Crystal; Space group; Theory; Bulk modulus [GPa]
cubic Gd₃GaO; Pm-3m; MACE-MPA-0 (machine-learned potential); 88